Q: What does PBEsol give for enargite-type Cu₃PS₄ ((001) in-plane biaxial strain of -1.6%)?
A: The energy relative to the unstrained cell is 4.851 meV/atom and the mean in-plane stress, positive in tension is -2.932 GPa.